DFT results

crystal; symmetry; functional; result
Zr4CN2; I4/mmm; PBEsol; density of states N(E) averaged over approximately E_F ± 0.2 eV 0.508 states/eV per atom
HfWGe2Si2; P4mm; r2SCAN; "density of states N(E) averaged over approximately E_F ± 0.2 eV 0.262 states/eV per atom; Drude plasma energy ħω_p averaged over directions 4.964 eV; Drude plasma frequency for light polarized in the basal plane 5.535 eV; Drude plasma energy ħω_p along the c axis 3.556 eV; direction-averaged ρλ 15.82 10⁻¹⁶ Ω m²; basal-plane resistivity scaling figure of merit (ρ_0λ) 12.87 10⁻¹⁶ Ω m²"
intermetallic Sc3HfCu2; P4/mmm; r2SCAN; "density of states N(E) averaged over approximately E_F ± 0.2 eV 0.842 states/eV per atom; Drude plasma energy ħω_p averaged over directions 3.724 eV; Drude plasma frequency for light polarized in the basal plane 4.182 eV; Drude plasma energy ħω_p along the c axis 2.574 eV; direction-averaged ρλ 12.65 10⁻¹⁶ Ω m²; basal-plane resistivity scaling figure of merit (ρ_0λ) 10.19 10⁻¹⁶ Ω m²"
vanadium ruthenium silicide (V5RuSi2); P-4m2; HSEsol; density of states N(E) averaged over approximately E_F ± 0.2 eV 0.351 states/eV per atom